Computed values

With PBEsol on r2SCAN+rVV10 geometries, we obtain for Ruddlesden-Popper Sr4Ti3O10 with 1 Pb for Sr in 2 formula units (stress-free, space group P1, the ideal Ruddlesden-Popper cell's axes a ≤ b) (remark: not checked against measurements) a mean Born effective charge Z*_aa of Ti of 7.15 e, a ⟨Z*_bb⟩ of Ti of 7.00 e, a ⟨Z*_cc⟩ of Ti of 6.36 e, a mean Born effective charge Z*_aa of O of -3.19 e, a ⟨Z*_bb⟩ of O of -3.14 e and a ⟨Z*_cc⟩ of O of -3.03 e. With PBEsol on r2SCAN+rVV10 geometries, we obtain for TiO2:Dy,H (rutile, 1 Dy_Ti + 1 H_i in 16 f.u.) (minimum-energy configuration among those examined, no residual stress, sp. gr. P1, rutile parent-cell axes (a ≤ b)) (remark: not checked against measurements; the rutile cell can't hold a distortion that may lower it) a mean Born effective charge Z*_aa of Ti of 5.96 e, a ⟨Z*_bb⟩ of Ti of 6.03 e, a ⟨Z*_cc⟩ of Ti of 7.28 e, a mean Born effective charge Z*_aa of Dy of 4.47 e, a ⟨Z*_bb⟩ of Dy of 4.53 e and a ⟨Z*_cc⟩ of Dy of 4.92 e. With PBEsol on r2SCAN+rVV10 geometries, we obtain for perovskite (SrTiO3)_8 containing 2 substitutional Pb at Sr positions (single SQS, zero stress, space group Pm, pseudocubic axes a ≤ b ≤ c) (remark: not checked against measurements) a mean Born effective charge Z*_aa of Ti of 7.06 e, a ⟨Z*_bb⟩ of Ti of 6.84 e, a ⟨Z*_cc⟩ of Ti of 6.48 e, a mean Born effective charge Z*_aa of O of -3.29 e, a ⟨Z*_bb⟩ of O of -3.23 e and a ⟨Z*_cc⟩ of O of -3.12 e. Calculations on rutile TiO2 codoped with 1 In_Ti and 1 F_O per 16 f.u. (lowest-energy config. found, stress = 0, SG Cm, ideal rutile axes, a ≤ b) with PBEsol on r2SCAN+rVV10 geometries (remark: not checked against measurements) yield a mean Born effective charge Z*_aa of Ti of 6.05 e, a ⟨Z*_bb⟩ of Ti of 6.05 e, a ⟨Z*_cc⟩ of Ti of 7.41 e, a mean Born effective charge Z*_aa of In of 3.81 e, a ⟨Z*_bb⟩ of In of 3.81 e and a ⟨Z*_cc⟩ of In of 4.00 e.